Calculated properties

Calculations on tetragonal TiBaO3 in P4mm with GGA-PBEsol (remark: doubtful) yield an orientationally averaged effective hole mass (harmonic average) of 1.226 m_e.

Calculations on a 2D form of ordered In0.5Ga0.5Se (parallel bilayer, Se-on-In stacking) with DFT-LDA (remark: doubtful) yield an E_vac − E_CBM of 5.12 eV.

With PET-OMAD-S (machine-learned potential), we obtain for Zn2Cd4Se3S3 in Pm (1/1 superlattice) a GH of 19.18 GPa and a VRH Young's modulus of 51.86 GPa.

Calculations on a sheet of Pt3Se4Te2 (two layers, parallel, Se over Te) with PBE+D3(BJ) (remark: doubtful) yield a WF of 5.18 eV.

With optB88-vdW, we obtain for NiCoHf in P-4m2 (2/2 superlattice) a computed band gap of 0.00 eV.

Calculations on ordered Al0.5Ga0.5Sb0.25As0.75 in P3m1 (2/2 superlattice) with GGA-PBEsol yield a GH of 35.01 GPa, a VRH Young's modulus of 89.05 GPa, an elastic modulus C11 of 115.5 GPa, an elastic modulus C12 of 46.69 GPa, an elastic modulus C13 of 31.29 GPa and an elastic modulus C33 of 136.0 GPa.

With r²SCAN, we obtain for Ti2SiPb in Pmmm (remark: doubtful: the cell's symmetry or starting geometry may have kept it from a lower structure) a mean density of states in a window of roughly ±0.4 eV centred on EF of 0.611 states/eV per atom.

Calculations on In2CuAgSe2S2 in P-4 (2/2 superlattice) with PET-OMat-S (machine-learned potential) yield a bulk modulus of 53 GPa.

With GGA-PBEsol, we obtain for TaLiNCl in P-6m2 a V/N of 13.3 A^3/atom.

With EAM (force field), we obtain for AuCuPd in P2/c (2 + 2 superlattice) a bulk modulus of 162 GPa.

With DFT-LDA, we obtain for a 2D form of MoSe2 an E_vac − E_CBM of 3.94 eV.

Calculations on 3R-MoSSe with optB88-vdW yield an orientationally averaged effective hole mass (harmonic average) of 0.846 m_e.

Calculations on Sn2CoCuMn2 in P-6m2 with PET-OMat-S (machine-learned potential) yield an elastic modulus C44 of 23.91 GPa, a maximum zone-centre vibrational frequency of the computational cell of 228.3 cm⁻¹ and a ν (Hill average) of 0.429.

With GGA-PBEsol, we obtain for GaLiSeS in P2/m (1/1 superlattice) an orientationally averaged effective hole mass (harmonic average) of 0.429 m_e.

Calculations on ordered CdSe0.5Te0.5 in P3m1 with GGA-PBEsol yield a unit-cell parameter a of 4.433 angstrom, a length of lattice vector c of 7.257 angstrom, a mass density of 5.800 g cm⁻³, an avg. NN distance rNN of 2.675 angstrom and a mean separation ⟨d⟩ between cadmium and its 4 closest neighbors of 2.719 angstrom.

With DFT-LDA, we obtain for Ta2Zr2C2PN in P4/mmm (1/1 superlattice) a mean density of states in a window of roughly ±0.4 eV centred on EF of 0.355 states/eV per atom.

Calculations on a 2D form of VS2 (bilayer, one layer rotated by 180°, S at the hollow site) with GGA-PBEsol yield a mean density of states in a window of roughly ±0.2 eV centred on EF of 0.491 states/eV per atom, a DOS spin polarization near EF of -19.33 % and a highest spin magnetic moment among all atomic sites of 0.901 μB.

With GGA-PBE, we obtain for Al4Ni3CoSi4 in Cm (2/2 superlattice) (remark: doubtful: it includes the strain energy of another functional's geometry) a formation enthalpy of -0.45 eV/atom.

With PBEsol+D3, we obtain for a 2D form of BiSbSeTe2 (bilayer, 180° twist, Te on top of Se) (remark: doubtful) an ionization potential (IP) of 4.71 eV.

Calculations on NiCoGe4 in R-3m with r²SCAN yield a formation enthalpy of -0.08 eV/atom.

With PBE+D3(BJ), we obtain for a 2D form of WS2 (bilayer, 180° twist, S on top of W) a unit-cell parameter a of 3.156 angstrom, an avg. NN distance rNN of 2.409 angstrom, a height difference Δz between the highest and lowest atoms of 9.237 angstrom and a centre-to-centre interlayer spacing of 6.084 angstrom.

Calculations on ordered InAl0.5Ga0.5O3 in P-3m1 (2/2 superlattice) with GGA-PBEsol yield a V/N of 11.3 A^3/atom.

Calculations on hcp Ti with RPBE yield a mean density of states in a window of roughly ±0.4 eV centred on EF of 1.287 states/eV per atom.

Calculations on ScAlB2N4 in P3m1 (1 + 1 superlattice) with PET-MAD-S 1.6 (machine-learned potential) yield a V/N of 9.1 A^3/atom.